DFT results

Task: estimate the DFT (PBE) result for LaRh$_2$In (Fm$\bar{3}$m).
Answer: formation energy -0.56 eV/atom